First-principles data

* V4OF11 (C2): HSE06 hybrid DFT largest sphere-integrated V moment magnitude 1.55 Bohr magnetons, largest sphere-integrated O moment magnitude 0.27 Bohr magnetons